Computed values

| compound | symmetry | case | method | remark | substitutional energy [eV] |
|---|---|---|---|---|---|
| hexagonal lanthanum oxide | P-3m1 | Br-on-O substitution (4-fold site), sublattice concentration 1/27 | PBEsol | - | 5.96 |
| Au4 Bi1 In7 | P-43m | Sn-on-Bi substitution, sublattice concentration 1/4 | PBEsol | doubtful | -0.29 |
| stannite CZTSe | - | Zr-on-Sn substitution, sublattice concentration 1/5 | r2SCAN+D3(BJ) | - | -2.33 |
| PtPdTe2Se2 | P21/c | P substituting for Se, 1 in 8 | PET-OMat-S (machine-learned potential) | doubtful: it includes the strain energy of another functional's geometry | -0.02 |
| Al1 C2 Nb2 W1 | P63mc | Fe-on-Al substitution, sublattice concentration 1/8 | PET-OMat-S (machine-learned potential) | - | 1.36 |
| Ag1 Pd3 | Cmmm | Zn-on-Pd substitution (next to 4 Ag and 8 Pd), sublattice concentration 1/27 | LDA | doubtful: it includes the strain energy of another functional's geometry | -1.37 |
| MnFe2Ge3 | Cmmm | Al substituting for Ge (site 2 of 2), 1 in 18 | r2SCAN | - | -0.56 |
| hexagonal perovskite barium nickelate | - | Ga-on-Ni substitution, sublattice concentration 1/6 | SCAN+rVV10 | doubtful: it includes the strain energy of another functional's geometry | -0.29 |
| Cl6 Cr1 Cs2 Pb1 | I4/m | Bi-on-Pb substitution, sublattice concentration 1/4 | MS-PBEl | doubtful: it includes the strain energy of another functional's geometry | 1.36 |
| ThCoSb | F-43m | Pt substituting for Co, 1 in 8 | r2SCAN+rVV10 | - | -1.07 |
| Mg3 S5 Te3 Zn5 | P3m1 | Sb-on-Zn substitution (site 5 of 5), sublattice concentration 1/15 | PBEsol | - | 2.25 |
| Hf1 Pt3 S8 | C2/m | Bi-on-Pt substitution (site 2 of 2), sublattice concentration 1/9 | rVV10 | doubtful | 0.99 |